Simulation summary

[RPBE] cubic W [Im3̄m, cubic], Ga(W) (remark: the same calculation in PBEsol missed its lab check): elastic dipole P, with P_ij = P δ_ij (positive for expansion of the host) = -1.7 eV
[r2SCAN] rock-salt TiC, Au(Ti) (remark: not checked against measurements): elastic dipole P, with P_ij = P δ_ij (positive for expansion of the host) = 5.3 eV
[RPBE] fcc Ir [Fm3̄m, cubic], Hᵢ, in the lowest-energy configuration along its migration path (remark: the same calculation in PBEsol missed its lab check): elastic dipole P, with P_ij = P δ_ij (positive for expansion of the host) = 5.6 eV
[HSE06] diamond cubic Si [Fd-3m], Ir on Si's site, in its lowest form at each charge: principal value of the isotropic elastic dipole tensor, P, for q = +1 and E_F = E_VBM (positive = expansive) = -1.6 eV
[RPBE] B2 NiAl, Ti(Al) (remark: not checked against measurements): elastic dipole P, with P_ij = P δ_ij (positive for expansion of the host) = 3.2 eV
[r2SCAN] fcc Ag, Ru(Ag) (remark: the same calculation in PBEsol missed its lab check): elastic dipole P, with P_ij = P δ_ij (positive for expansion of the host) = -1.8 eV
[HSE06] zinc-blende Si₀.₅Ge₀.₅ [F4̄3m, cubic], Cuᵢ, ordered alloy, lowest-energy configuration for each charge state (remark: not checked against measurements): principal value of the isotropic elastic dipole tensor, P, for q = +1 and E_F = E_VBM (positive = expansive) = 4.2 eV
[PBEsol] α-Al, Nb(Al) (remark: this method missed its lab check): elastic dipole P, with P_ij = P δ_ij (positive for expansion of the host) = 0.1 eV
[r2SCAN] cubic CaF₂, Hᵢ, in the lowest-energy configuration along its migration path (remark: a rival form or path lies close; not checked against measurements): principal value of the isotropic elastic dipole tensor, P, for q = -1 and E_F = E_VBM (positive = expansive) = 4.4 eV
[PBEsol] fluorite-type NiSi₂, Sc(Ni) (remark: not checked against measurements): elastic dipole P, with P_ij = P δ_ij (positive for expansion of the host) = 19.8 eV
[r2SCAN] cubic Cu [Fm3̄m, cubic], Bᵢ, in the lowest-energy configuration along its migration path (remark: the same calculation in PBEsol missed its lab check): elastic dipole P, with P_ij = P δ_ij (positive for expansion of the host) = 10.1 eV
[r2SCAN] Nb [Im-3m], Au on Nb's site (remark: the same calculation in PBEsol missed its lab check): elastic dipole P, with P_ij = P δ_ij (positive for expansion of the host) = -2.2 eV